Computed values

When undoped GeBiSbTe4 (trigonal, R-3m) is measured, the band gap is 0.2 eV. With r²SCAN, we obtain for a P-for-Te substitution (next to 3 Bi) in GeBiSbTe4 [R3m] (1 out of 16) a theoretical widest gap near the Fermi level of 0.571 eV and a theoretical gap between filled and empty levels of 0.000 eV.
Calculations on a (11-20)-oriented surface of AuAg [R-3m] (film thickness 8.6 Å) with vdW-DF yield a work function of 4.50 eV.